Computed values

At the hybrid DFT (HSE06) level, orthorhombic BaSrSbH in Cmcm shows a magnetic moment of 0.0 Bohr magnetons per atom. According to DFT (r2SCAN), rhombohedral EuZr₂NbN₄ in R3̄m has a magnetic moment of 0.0 Bohr magnetons per atom. According to DFT (r2SCAN), rhombohedral Li₃ZnGa₆ in R3̄m has a magnetic moment of 0.0 Bohr magnetons per atom. According to r2SCAN+U, tavorite-type ferric hydroxysulfate has a magnetic moment of 0.0 Bohr magnetons per atom. According to r2SCAN+rVV10, trigonal lithium zirconium nitride (Li₂ZrN₂) in P3̄m1 has a magnetic moment of 0.0 Bohr magnetons per atom. At the DFT (r2SCAN) level, cubic lithium iron dioxide (LiFeO₂) in Fd3̄m shows a magnetic moment of 0.0 Bohr magnetons per atom. At the r2SCAN+rVV10 level, FeC7I2 in P2 shows a magnetic moment of 0.0 Bohr magnetons per atom. At the r2SCANh level, SbB2O4F in Pmn21 shows a magnetic moment of 0.0 Bohr magnetons per atom. According to DFT (r2SCAN), orthorhombic Ca₂RhO₄ in Pbam (remark: the magnetic order is undecided) has a magnetic moment of 0.1 Bohr magnetons per atom. At the DFT (r2SCAN) level, K2PtH2 in I4/mmm shows a magnetic moment of 0.0 Bohr magnetons per atom. At the DFT (PBE) level, orthorhombic Cs₂NaGaBi₂ in Ibam shows a magnetic moment of 0.0 Bohr magnetons per atom. According to DFT (r2SCAN), AgSiAsS4 in P21 has a magnetic moment of 0.0 Bohr magnetons per atom. At the r2SCAN+rVV10 level, rhombohedral CsHg₃SbO₆ in R3̄ shows a magnetic moment of 0.0 Bohr magnetons per atom. At the r2SCAN+rVV10 level, hexagonal Ba₃MgN in P6₃/mmc shows a magnetic moment of 0.1 Bohr magnetons per atom. At the r2SCAN+rVV10 level, orthorhombic NiVTe₂ in Pmna shows a magnetic moment of 0.0 Bohr magnetons per atom. At the DFT (r2SCAN) level, tetragonal Rb₂LiNiF₆ in I4/mmm shows a magnetic moment of 0.0 Bohr magnetons per atom. According to DFT (PBE), cubic Er₂CuGa₆ in Fm3̄m (remark: 4f moments left out) has a magnetic moment of 0.0 Bohr magnetons per atom. At the DFT (r2SCAN) level, ScTa2CoB4 in Immm shows a magnetic moment of 0.0 Bohr magnetons per atom. At the DFT (r2SCAN) level, CuGe4P3 in Pmm2 shows a magnetic moment of 0.0 Bohr magnetons per atom. At the r2SCAN+rVV10 level, cubic MgAu₆Sb in Fm3̄m shows a magnetic moment of 0.0 Bohr magnetons per atom. At the DFT (r2SCAN) level, cubic LuOs₂In in Fm3̄m shows a magnetic moment of 0.0 Bohr magnetons per atom. According to HSE06+D3, monoclinic SrMgI₄ in P2/m has a magnetic moment of 0.0 Bohr magnetons per atom. According to DFT (r2SCAN), cubic TiTc₂Ga in Fm3̄m has a magnetic moment of 0.0 Bohr magnetons per atom. At the DFT (r2SCAN) level, LaMnSiSb in I4/mmm shows a magnetic moment of 0.0 Bohr magnetons per atom.